Calculated properties

Crystal & Symmetry & System & Method & Remark & Highest optical phonon frequency at Γ [1/cm] \\
\hline
RbSnInBr4Cl2 & C2 & - & r2SCAN meta-GGA & without LO-TO splitting & 233 \\
GdCuMnGe2 & I-4m2 & -3.6% biaxial strain in the (100) plane & DFT (PBEsol) & without LO-TO splitting & 293 \\